* Mg2Sn3O8 (magnesium tin oxide) (space group C2/m): MACE-MPA-0+D3(BJ) (machine-learned potential) mean atomic volume 13 Å³/atom